Formula  Space group  Case  Method  Remark  Average volume per atom [Å^3/atom]
AsCl2Br  P1  -  HSE06+D3  -  36
ZrNiCuAl  P-6m2  -  DFT-PBEsol  -  15
TaWS3Te  P3m1  +2% uniaxial deformation along [1-100]  rVV10  -  21
BaCaSr4In2O2  I4/mmm  -  DFT-r2SCAN  -  28
HfMo3Se2Te6  P3m1  -  BEEF-vdW  -  27
ZrNi5  Cmmm  -0.8% uniaxial deformation along [010]  EAM (force field)  -  12
Mg5Hg3S8  P3m1  -  DFT-PBEsol  -  24
PtPdCo4  F-43m  -  DFT-HSE06  doubtful: the run may have ended in a false, metastable or unconverged electronic or spin state  13